First-principles data

At the HSE06 level, Hg2CN2Cl2 (P21/c) shows a calculated direct gap E_g^dir of 3.08 eV, a bandgap calculated with spin–orbit coupling (SOC) of 3.08 eV and a calculated E_g^dir (with SOC) of 3.08 eV.

According to HSE06, Rb3U2NpO9 (P-3m1) has a calculated direct gap E_g^dir of 3.12 eV.

According to HSE06, PrP5O14 (P21/c) (remark: 4f levels left out) has a calculated direct gap E_g^dir of 7.53 eV.

According to HSE06, C12H6N4O2Zn (Pc) has a calculated direct gap E_g^dir of 3.12 eV and a bandgap calculated with spin–orbit coupling (SOC) of 3.09 eV.

According to HSE06, CaSnI4 (P2/m) has a calculated direct gap E_g^dir of 3.14 eV, a bandgap calculated with spin–orbit coupling (SOC) of 2.83 eV and a calculated E_g^dir (with SOC) of 2.95 eV.

According to r²SCAN+U, PuKF6 (P-31c) has a calculated direct gap E_g^dir of 2.39 eV and a bandgap calculated with spin–orbit coupling (SOC) of 2.32 eV.

At the HSE06 level, ZrLa3Rb3Se8 (R-3m) shows a calculated direct gap E_g^dir of 2.46 eV, a bandgap calculated with spin–orbit coupling (SOC) of 2.30 eV and a calculated E_g^dir (with SOC) of 2.30 eV.

According to HSE06, Cr2FeKO8 (P-3) has a calculated direct gap E_g^dir of 3.32 eV.